Q: What does DFT-r2SCAN give for monoclinic LaGaWO6 [#14]?
A: The cell volume per atom is 14.1 Å³ per atom.

Q: What does DFT-r2SCAN give for hexagonal Ge3MoN4 [#187]?
A: The cell volume per atom is 14.3 Å³ per atom.